[r²SCAN] La6MoSe12 (space group R-3, No. 148): volume = 29.9 Å³/atom